Simulation summary

formula; space group; case; functional; remark; ΔEf [eV]
Nb3ZrN4; P-6m2; neutral zirconium-on-niobium antisite defect (ZrNb) (site 1 of 2), 32-atom cell, from the pure elements; HSE06; doubtful: it includes the strain energy of another functional's geometry; -1.09
Al2Pt2Ba; P4/nmm; neutral barium vacancy (VBa), 30-atom cell, from the pure elements; PBEsol; -; 3.09
Mg3Zn4S2Se5; R3m; neutral S interstitial, 42-atom cell, from the pure elements; r²SCAN; -; 1.29
LaCuZnGa2; I-4m2; neutral Cu vacancy, 25-atom cell, from the pure elements; r²SCAN+SOC; doubtful: it includes the strain energy of another functional's geometry; 1.00